Ag2 F5 H2(100) surface [Immm, no. 71], 3.5 Å film | DFT (LDA) | work function 8.2 eV